| Crystal | Symmetry | Case | Method | Remark | Result |
|---|---|---|---|---|---|
| Ni2Si (dinickel silicide) | Pnma | freestanding [010]-oriented nanowire, 0.57 nm in diameter,, 9 atoms per repeat, as Ni6Si3 | PBEsol on rescaled r2SCAN geometries | functionals differ widely on its moments | density of states at the Fermi level 0.772 states/(eV atom) |
| amorphous In-Ga-O with In:Ga = 1:2 | - | nearest metal to an H on metal at an O vacancy holding one H (charge -1; with two electrons trapped on metals) | LAK ΔSCF on r2SCAN geometries | not checked against measurements; a learned potential made the glass; without the cell's charged background, about 0.2 eV higher per unit of positive charge; some sites may ionize in a larger cell; some sites aren't minima in HSE06; some sites include a lasting rearrangement of the glass; most sites are probably less stable than at charge +1 | core-level Ga 2p binding-energy shift (relative to its element's mean in the defect-free film, mean over 21 sites where that is Ga) -0.14 eV; core-level Ga 2p binding-energy shift (relative to its element's mean in the defect-free film, lowest of 21 sites where that is Ga) -0.56 eV; core-level Ga 2p binding-energy shift (relative to its element's mean in the defect-free film, highest of 21 sites where that is Ga) 0.36 eV; core-level Ga 2p binding-energy shift (relative to its element's mean in the defect-free film, mean over the 12 sites where it's bonded to 3 O and 1 H) -0.20 eV; core-level Ga 2p binding-energy shift (relative to its element's mean in the defect-free film, mean over the 9 sites where it's bonded to 4 O and 1 H) -0.07 eV |
| 2H-MoTe2 (P63/mmc) with a substitutional Ta_Mo density of 2.6×10²⁰ cm⁻³ (2% of the Mo sublattice) | - | bulk layered crystal, periodic array of neutral dopants, at the undoped r2SCAN+rVV10 lattice, no spin-orbit coupling | TASK on r2SCAN+rVV10 geometries | not checked against measurements | shift of the valence band edge on doping (aligned at the host's cores) 0.034 eV; spectral weight kept by the valence band edge 94 %; share of the valence band edge on Ta 2.3 %; shift of the conduction band edge on doping (aligned at the host's cores) 0.012 eV; spectral weight kept by the conduction band edge 98 %; share of the conduction band edge on Ta 0.3 % |
| pristine Pd(111) | - | Zn atom (in C2H5Zn; bonded to C, and to 3 Pd of the surface) of the adsorbed product of the step ZnEt2 → ZnEt* + Et*, coverage 0.95 per nm² | r2SCAN+rVV10 | the product may have lower forms | bond length Zn-C 1.96 Å; shortest bond length Zn-Pd (to the surface) 2.49 Å; longest bond length Zn-Pd (to the surface) 2.54 Å; height above the adsorbate-free surface's top heavy atom 1.9 Å |